Calculations on the Ga_Al^{0} defect (site 3 of 3) in rhombohedral Al5GaN6 (R3) (48-atom supercell) with PBE yield a mean outward displacement of first-shell atoms from the defect site of 0.055 Å and a maximum host-atom displacement Δr_max of 0.061 Å.